Simulation summary

| Crystal | Theory | Resistivity due to phonon scattering at 77 K, calculated with Ziman's formula [μΩ cm] |
|---|---|---|
| D03 Ta3W | the Boltzmann equation for a metal (r2SCAN, scaled by Ziman's formula, with PBEsol's spin-orbit correction) | 1.86 |